Simulation summary

transition-state theory on RPBE//r2SCAN+rVV10 run on α-cristobalite SiO₂(101) surface with 4.9 single silanols/nm², etch step (*O)SiCl3 + Cl2(g) → *OCl + SiCl4(g) (Cl2 breaking the last Si-O back bond; once the site has reacted with 2 HCl), 1.63 nm² cell (remark: r2SCAN+rVV10 missed its lab check on barriers; a lower path may exist; this method's largest rise lies between other states) finished: log10(r/s⁻¹) for barrier crossing per vacant site from the gas at 1 Torr and 25 °C = -42.0, log10(r/s⁻¹) for barrier crossing per vacant site from the gas at 1 Torr and 250 °C = -23.2, log10(r/s⁻¹) for barrier crossing per vacant site from the gas at 1 Torr and 600 °C = -13.0
r2SCAN on HSE06 geometries run on ordered Hf₀.₅Zr₀.₅O₂ (space group Pc, No. 7), Sr–Si complex (Sr_Hf–Si_Hf), polar orthorhombic phase, Hf and Zr in alternate (001) planes, charge -1, spin 1/2, about C1 symmetry, nucleus: Sr with 8 O at 2.35 to 2.93 Å, part of the defect, 4.54 Å from the atom with the most spin (remark: this charge is never the stable one; the sign means little, as η is near 1) finished: electric quadrupole coupling constant of strontium-87 = -68.6 MHz
ωB97X-D3(BJ) run on vapor-phase oxidative addition (OA) step Mo(CH₂CHCHCH₂)₂ + SiH₄ → MoH(CH₂CHCHCH₂)₂(SiH₃) finished: transition-state entropy at 298 K and 1 bar (relative to the separated reactants, triplet path) = -145.2 J/(mol K), zero-point contribution to the transition-state enthalpy (relative to the separated reactants, triplet path) = 7.3 kJ/mol
r2SCAN-D4/SMD//B3LYP-D4 run on aqueous SiF₃-N(CH₃)SiH₃ + OH⁻ reaction (Si–N cleavage, SiCN cluster model), 3 further explicit waters, etchant at 1 mol/L, associative path (remark: this method missed its lab check; the change with temperature is unreliable; ωB97M-V's Si-N barriers are far below those from measured etch rates) finished: log10(k_Eyring/s⁻¹) per bond at 80 °C with 1 mol/L etchant = 6.1
r²SCAN run on In diffusion in bulk Ru (remark: this method missed its lab check) finished: In_Ru–V_Ru pair migration barrier = 2.47 eV
r2SCAN+rVV10//rev-vdW-DF2 run on surface step AlCl₃* + CuCl* → AlCl₄* + Cu* on the Al/Cu-terminated (101) surface of θ-CuAl₂ (remark: the same calculation in rev-vdW-DF2 missed its lab check) finished: activation energy E_a (reference: reactants adsorbed separately) = 0.70 eV
HSE06 (partly with r2SCAN force constants) + T-matrix and Boltzmann transport run on monoclinic hafnium oxide, Se substituting for O (Se_O), threefold O site, neutral, Se relaxed off the site, averaged over directions (remark: the same calculation in r2SCAN missed its lab check; the host's anharmonic force constants fit less well than usual) finished: defect concentration for a 10% reduction in lattice thermal conductivity at 300 K = 3.8e+19 cm^-3, defect concentration for a 50% reduction in lattice thermal conductivity at 300 K = 6.1e+20 cm^-3
HSE06 ΔSCF on r2SCAN+rVV10 geometries run on bare β-Si₃N₄ (0001) surface, C atom (bonded to 2 F and C) of intact adsorbed hexafluorobutadiene, coverage 0.67 per nm² (remark: not checked against measurements; the surface is metastable, as it has a lower form; at best metastable, as a reacted form is lower; less sure, as electrons probably drifted into a level that the hole pulls down) finished: C 1s BE shift (reference: C attached to C and 2 F in C₄F₆ vapor) = 0.36 eV